r2SCAN gives the C–C complex (Cᵢ–Cᵢ) in 4H-carborundum (minimum-energy configuration at every charge state) (remark: not checked against measurements) a V_rel (q = +2, EF = VBM) of 19.8 Å³, a relaxation volume in charge state +2 with the Fermi level at the conduction band minimum of 20.5 Å³, a linear strain dependence of the formation energy under in-plane biaxial tension on (001), defect charge +2, Fermi level pinned at the valence band edge of -773 meV/%, a lowest slope of formation energy vs. tensile strain among defect orientations, uniaxial stress along [100], charge +2, Fermi level at the valence band maximum of -414 meV/% and a max. dE_f/dε over orientations (uniaxial stress ∥ [100], tensile ε > 0, q = +2, EF = E_VBM) of -98 meV/%. B3LYP-D4/C-PCM gives TS2 for F⁻-mediated Si–N bond cleavage of SiF₃–NHSiH₃ in water, a cluster model of Si₃N₄ (6 further explicit waters, etchant at 1 mol/L, associative path; at this point: Si-O forms) a silicon–nitrogen separation along the bond to the leaving group of 1.745 Å, an imaginary frequency magnitude of 73 cm⁻¹, a length of the forming Si–O bond of 2.518 Å and a ∠(forming bond, bond to LG) of 82 °. transition-state theory on PBEsol gives an isolated Zr adatom at the B-type step (triangular microfacet) on Pd(111) (remark: the same calculation in r2SCAN+rVV10 missed its lab check on barriers; the adatom is metastable, as it's lower once it enters or rearranges the surface; the program warned about an electronic state; only a scale, as the barrier is under 3 kT) an intralayer hop rate per path on the terrace, 250 °C of 2.2e+11 s⁻¹ and an intralayer hop rate per path on the terrace, 400 °C of 3.9e+11 s⁻¹. RPBE predicts that a Cl adatom on Ir(100) (remark: the same calculation in r2SCAN+rVV10 missed its lab check on barriers) has an Ea for hopping along the fast-diffusion direction of 0.266 eV. HSE06-D3(BJ) on r2SCAN+rVV10 geometries predicts that a bilayer of ZrSSe (S-Zr-Se from the bottom) on HfSe₂ in AbC BaC stacking (sites labeled bottom to top, uppercase for anions and lowercase for cations, strained to the same lattice parameter) (remark: not checked against measurements) has an electrostatic potential offset between vacuum plateaus (top minus bottom) of -95.2 mV. HSE06 gives the B–H complex (B_C–Hᵢ) in cubic diamond (carbon) (total magnetization (μB): 0 for q = 0, 1 for q = -1) (remark: the pair isn't bound at some charges; one vibration describes it poorly; such values missed their lab check) a Huang–Rhys factor S for relaxation in charge state 0 from the geometry of charge state -1 of 9.8, an effective phonon energy ħΩ in charge state 0, along the 0/-1 configuration coordinate of 165 meV and an effective phonon energy ħΩ in charge state -1, along the 0/-1 configuration coordinate of 140 meV. r2SCAN gives a Zn atom (bonded to 4 O; 2.78 Å from the defect) at an O vacancy holding one H (charge +1; as H on metal; the missing O was bonded to 3 In; nearest metals In at 2.0 Å, In at 2.1 Å, In at 2.3 Å, Zn at 2.8 Å and Ga at 3.3 Å) in amorphous In-Ga-Zn-O (In:Ga:Zn = 3:1:1) (remark: such values missed their lab check; a learned potential made the glass; includes a lasting rearrangement of the glass) a nuclear quadrupole coupling constant C_Q of ⁶⁷Zn of 20.4 MHz and an asymmetry ηQ of the quadrupole coupling tensor of 0.32. HSE06-D3(BJ) gives the band of the symmetric N-H stretch of weakly hydrogen-bonded NH2 bonded to Si (3 modes per cell) at the reacting site before the step N-H* + RuCp2 → N-Ru(C5H5)* + CpH on β-Si₃N₄(0001) with 6.0 NH₂/nm² and 6.0 NH/nm² (slab model with a cell area of 1.5 nm²) a mean internuclear distance r of the bonds taking part in the stretch of 1.009 Å. r2SCAN+rVV10//rev-vdW-DF2 gives the reaction 7 CoSi(s) + Co(iPr-amd)2(g) → 4 Co2Si(s) + Si3N4(s) + 15/2 C(s) + 17/2 CH4(g) (iPr-amd: N,N'-diisopropylacetamidinate) (remark: this method missed its lab check, putting depositions too far uphill) a ΔEel for the reaction of -10.31 eV, a reaction free energy at 200 °C with each gas at 1 bar of -15.43 eV, a reaction free energy at 300 °C with each gas at 1 bar of -16.33 eV and a reaction free energy at 400 °C with each gas at 1 bar of -17.22 eV. ωB97M-V/SMD//B3LYP-D4 predicts that the first transition state in the aqueous oxidation of the Si-C bond of Si(OSiH3)2(OH)-CH3 (a cluster model of a low-k organosilicate) by H2O2 (3 further explicit waters, etchant at 1 mol/L, multistep oxidation; at this point: Si-O forms and 2 H transfers) has a Si(central)–C(leaving) Wiberg index of 0.77, an IAO net charge q(Si) of the central atom of 1.76 e, an IAO charge on the leaving C of -0.92 e and a Wiberg index for the partially formed Si-O bond of 0.41. rev-vdW-DF2 gives a layer of adsorbed C2H5C5H4 on a Rh(100) slab (periodic surface cell of 1.82 square nanometres) (remark: not checked against measurements) a mean reaction energy per adsorbate for forming the adlayer from CH₄(g) and H₂(g), at 0.6 nm⁻² of 4.14 eV, a mean reaction energy per adsorbate for forming the adlayer from CH₄(g) and H₂(g), at 1.1 nm⁻² of 4.18 eV, a mean reaction energy per adsorbate for forming the adlayer from CH₄(g) and H₂(g), at 1.7 nm⁻² of 4.22 eV, a mean reaction energy per adsorbate for forming the adlayer from CH₄(g) and H₂(g), at 2.2 nm⁻² of 4.24 eV and a mean reaction energy per adsorbate for forming the adlayer from CH₄(g) and H₂(g), at 2.8 nm⁻² of 4.33 eV. HSE06 predicts that a Cd substitutional on Ga in beta-gallium sesquioxide (charge 0, spin 1/2, on the Ga site with 6 O at a mean 2.00 Å, about C1 symmetry, nucleus: Cd with 6 O at 2.11 to 2.26 Å, part of the defect, 2.17 Å from the atom with the most spin) has a site spin magnetisation (Voronoi-cell integration) of 0.102 electrons, a s-orbital spin population in the atom's PAW sphere of -0.018 electrons, a spin-up minus spin-down p occupation in the atom's PAW sphere of -0.013 electrons and an atomic d spin population ρd (PAW sphere) of 0.128 electrons.